Simulation summary

When the gas-phase oxidative addition MoCp2 + SiH4 → MoH(SiH3)Cp2 is calculated with ωB97M-V//ωB97X-D3(BJ) (remark: this method missed its lab check on activation energies; spin-contaminated), the activation enthalpy at 298 K (from separated reactants, singlet path) is 35.3 kJ/mol.

When the gas-phase reaction AlH2(dmap) → AlH2(CH3N(CH2)CH3) + CH3CHO (dmap: 1-dimethylamino-2-propoxide) is calculated with ωB97M(2)//PBE0-D3(BJ) (remark: the same calculation in ωB97M-V missed its lab check on main-group barriers), the activation enthalpy at 298 K (one step) is 253.4 kJ/mol.

We ran PBE0-D3(BJ)//ωB97X-D3(BJ) on the gas-phase reaction Si(CH3)4 + HCl → SiCl(CH3)3 + CH4 (remark: the same calculation in ωB97M-V missed its lab check on activation energies) and found that its activation enthalpy at 298 K (from separated reactants, singlet path) is 137.8 kJ/mol.

When the gas-phase reaction MoBr4 + SiH4 → MoHBr3 + SiH3Br is calculated with ωB97M(2)//PBE0-D3(BJ) (remark: not checked against measurements; oxidative addition wasn't searched), the activation enthalpy at 298 K (one step, from separated reactants) is 97.0 kJ/mol.

When the gas-phase protolysis Ir(C2H4)2Cp + HI → Ir(C2H4)2I + CpH is calculated with PBE0-D3(BJ)//ωB97X-D3(BJ) (remark: the same calculation in ωB97M-V missed its lab check on activation energies; the saddle lies below the separated products), the activation enthalpy at 298 K (from separated reactants, singlet path) is 87.9 kJ/mol.

We ran ωB97M-V//PBE0-D3(BJ) on the gas-phase reaction NiCl2 + SiH4 → NiHCl + SiH3Cl (remark: not checked against measurements; the saddle lies below the separated products; oxidative addition wasn't searched) and found that its activation enthalpy at 298 K (one step, from separated reactants) is 56.3 kJ/mol, its Gibbs energy of activation at 298 K and 1 bar (one step, from separated reactants) is 88 kJ/mol, its Gibbs energy of activation at 500 K and 1 bar (one step, from separated reactants) is 111 kJ/mol and its Gibbs energy of activation at 700 K and 1 bar (one step, from separated reactants) is 134 kJ/mol.

When the gas-phase reaction SiCl3OCH(CH2N(CH3)2)(CH3) → CH3CHCHN(CH3)CH3 + SiCl3OH is calculated with ωB97M(2)//PBE0-D3(BJ) (remark: the same calculation in ωB97M-V missed its lab check on main-group barriers), the activation enthalpy at 298 K (one step) is 232.6 kJ/mol.

We ran RPBE//PBE0-D3(BJ) on the gas-phase reaction Al(CH3CH(CH2)CH3)2Cp → Al(CH3CH(CH2)CH3)(CH3)Cp + CH3CHCH2 (remark: the same calculation in ωB97M-V missed its lab check on main-group barriers; a bond opens before this saddle, over an unknown barrier) and found that its activation enthalpy at 298 K (one step) is 158.3 kJ/mol.

We ran PW6B95-D3(BJ)//ωB97X-D3(BJ) on the gas-phase reaction NH3 + cyclo[OSiH2OSiH2OSiH2] → NH2SiH2OSiH2OSiH2OH (second reactant: a molecular model of a siloxane ring of three Si; surface modeled: silica) (remark: not checked against measurements) and found that its activation enthalpy at 298 K (from separated reactants, singlet path) is 113.8 kJ/mol.

When the gas-phase reaction Zn(OiPr)2 + NH3 → Zn(NH2)(OiPr) + iPrOH is calculated with CCSD(T)//PBE0-D3(BJ) (remark: not checked against measurements; the saddle lies below the separated products; the reactants first form a complex; the barrier from the reactants' complex may be much higher), the activation enthalpy at 298 K (one step, from separated reactants) is -7.5 kJ/mol.

We ran CCSD(T)//PBE0-D3(BJ) on the gas-phase reaction WCl6 + NH3 → WCl5(NH2) + HCl (remark: not checked against measurements; the barrier from the reactants' complex may be much higher) and found that its activation enthalpy at 298 K (one step, from separated reactants) is 74.6 kJ/mol.

We ran r2SCAN-D4//PBE0-D3(BJ) on the gas-phase reaction LaI3 + H2O → LaI2(OH) + HI (remark: not checked against measurements; the saddle lies below the separated products; the reactants first form a complex; the barrier from the reactants' complex may be much higher) and found that its activation enthalpy at 298 K (one step, from separated reactants) is -9.2 kJ/mol.

When the gas-phase reaction Al(CH3)3 + SiH(NH2)3 → AlH(CH3)2 + Si(CH3)(NH2)3 (second reactant: a molecular model of a hydride on nitride; surface modeled: silicon nitride) is calculated with r2SCAN-D4//ωB97X-D3(BJ) (remark: not checked against measurements; another of the model's groups binds in the highest saddle, which may lie too low), the activation enthalpy at 298 K (from separated reactants, singlet path) is 29.9 kJ/mol.

When the gas-phase reaction SiCl(CH3)3 + SiF(OSiH3)3 → SiF(CH3)3 + SiCl(OSiH3)3 (second reactant: a molecular model of a fluoride; surface modeled: silica) is calculated with ωB97M-V//ωB97X-D3(BJ) (remark: not checked against measurements), the activation enthalpy at 298 K (from separated reactants, singlet path) is 142.1 kJ/mol.

When the gas-phase reaction of TaCl5 with (CH3)3CNH2 to form Ta((CH3)3CNH)Cl4 by proton transfer and HCl elimination is calculated with r2SCAN-D4//ωB97X-D3(BJ) (remark: the same calculation in ωB97M-V missed its lab check on activation energies), the activation enthalpy at 298 K (from separated reactants, singlet path) is 26.3 kJ/mol.

We ran r2SCAN-D4//ωB97X-D3(BJ) on the gas-phase abstraction MoI4 + SiH3 → MoI3 + SiH3I (remark: the same calculation in ωB97M-V missed its lab check on activation energies) and found that its activation enthalpy at 298 K (from separated reactants, quartet path) is -42.7 kJ/mol.